Simulation summary

At the PET-OMat-S (machine-learned potential) level, Au$_4$Cu [No. 139] (remark: without LO-TO splitting) shows a highest zone-center phonon frequency of 183 cm⁻¹.

At the PBEsol level, GaIn$_3$Mg$_2$O$_8$ [No. 166] (-3.6% equibiaxial strain in (11$\bar{2}$0)) shows a lowest optical phonon at the zone centre (negative if imaginary) of 78.92 cm⁻¹, a mean electronic relative permittivity of 3.975 and a long-wavelength refractive index (mean over directions) of 1.994.

According to SevenNet-0 (machine-learned potential), Ga$_2$MnNi$_3$ [No. 164] (-1.5% equibiaxial strain in (0001)) (remark: without LO-TO splitting) has a highest zone-center phonon frequency of 243 cm⁻¹.

At the r2SCAN level, B$_2$Co$_3$Sc [No. 191] (uniaxially strained by +3% along [11$\bar{2}$0], zero transverse strain) shows a lowest optical phonon at the zone centre (negative if imaginary) of 147.4 cm⁻¹.

At the r2SCAN level, Bi$_2$La$_3$Te [No. 71] (remark: without LO-TO splitting) shows a highest zone-center phonon frequency of 128 cm⁻¹.

At the LDA level, BrCl$_2$I [No. 2] (under 4 GPa) shows a lowest optical phonon at the zone centre (negative if imaginary) of 51.37 cm⁻¹.

According to PBEsol, Li3OI [Pm-3m] has a static dielectric constant of 12.

At the PBEsol level, AlCuPd$_2$ [No. 139] shows a lowest optical phonon at the zone centre (negative if imaginary) of 120.8 cm⁻¹.

At the PBEsol level, AlRhF6 [R-3] shows a mean electron effective mass of 4.60 electron masses.

According to r2SCAN, F$_6$ScY [No. 225] has a density of 2.794 g/cm³, a mean distance to the nearest neighbour of 2.037 Å, a lattice constant a of 8.383 Å and a mean distance from the Sc site to its 6 nearest neighbours of 2.017 Å.

According to LDA, CuC2N3 [Cmcm] (+2% biaxial strain in the (010) plane, other dimensions held) (remark: doubtful: it relaxed to a cell whose proportions differ from the given one's by over 8%) has a lowest optical phonon at the zone centre (negative if imaginary) of 12.83 cm⁻¹.

At the r2SCAN level, BiMnRh [No. 216] shows a density of states within about 0.4 eV of the Fermi level of 0.637 states/eV per atom, a spin polarisation near the Fermi level of 0.52 %, a highest zone-centre vibration of the computed cell of 178.6 cm⁻¹ and a largest spin moment on one atom of 4.152 μB.